Simulation summary

The Sn–Li complex (SnGa–LiZn) in IGZO (P2/m, monoclinic) (ordered-cation model, ground-state structure for each q) was studied in DD-r2SCAN (remark: the pair may not be bound; not checked against measurements), where its relaxation volume of the defect with charge +2, electron chemical potential at the VBM equals 13.0 Å³ and its defect relaxation volume in charge state +2 at E_F = E_CBM equals 20.4 Å³.

Within rev-vdW-DF2//r2SCAN+rVV10, the etch step (*O)2Si(CH3)2 + HCl(g) → (*O)SiCl(CH3)2 + *OH (HCl breaking the Si-O back bond) on non-crystalline SiO2 carrying 4.1 Si-CH3 moieties per nm² (cleavage of the 1.65 Å bond of the Si initially coordinated by O at 1.64 and 1.65 Å and C at 1.84 and 1.85 Å, cell area 1.45 nm²) (remark: not checked against measurements; one patch of a glass that a learned potential made; one site of one small amorphous model) is found to have a pre-reaction adsorption energy (negative = favorable) of -0.31 eV and a product energy relative to the separated reactants at the best site found of -0.84 eV.